Task: estimate the r2SCAN result for substitutional Bi on the Ga site in α-Ga2O3.
Answer: Q_Bader(Bi), q = +2 2.63 e, Q_Bader(Bi), q = +1 2.25 e and Q_Bader(Bi), q = 0 1.99 e

Q: What does r²SCAN+rVV10 give for Bi on B's site in h-BN [P63/mmc]?
A: The Q_Bader(Bi), q = +1 is 1.66 e, the Q_Bader(Bi), q = 0 is 1.61 e and the Q_Bader(Bi), q = -2 is 0.83 e.

Task: estimate the r2SCAN result for substitutional Bi on the Ga site in CuAu-ordered Ga0.5Al0.5As [P-4m2] (ordered phase of the alloy).
Answer: Q_Bader(Bi), q = +2 0.62 e, Q_Bader(Bi), q = +1 0.66 e and Q_Bader(Bi), q = 0 0.71 e

Q: What does r²SCAN+rVV10 give for substitutional Bi on the Te site in 2H-MoTe2 [P63/mmc]?
A: The Q_Bader(Bi), q = -1 is -0.04 e.

Task: estimate the r2SCAN result for substitutional Bi on the Hf site in monoclinic HfO2 [P21/c].
Answer: Q_Bader(Bi), q = +1 2.64 e, Q_Bader(Bi), q = 0 2.28 e and Q_Bader(Bi), q = -1 2.04 e

Q: What does r²SCAN+rVV10 give for a neutral Bi atom on P's site in clean (2×4)-reconstructed (001) surface of InP with mixed dimers (2.77 nm² surface cell)?
A: The Bader charge of the Bi atom (in the top atomic layer) is -0.28 e, the Bader charge of the Bi atom (in the third atomic layer) is -0.48 e, the Bader charge of the Bi atom (in the fifth atomic layer) is -0.51 e and the Bader charge of the Bi atom (in the seventh atomic layer) is -0.53 e.

Q: What does r2SCAN give for substitutional Bi on the Ga site in GaAs?
A: The Q_Bader(Bi), q = +2 is 0.60 e, the Q_Bader(Bi), q = +1 is 0.64 e and the Q_Bader(Bi), q = 0 is 0.68 e.

Q: What does r2SCAN give for substitutional Bi on the Hf site in HfSiO4 [I41/amd]?
A: The Q_Bader(Bi), q = +1 is 2.77 e and the Q_Bader(Bi), q = -1 is 2.15 e.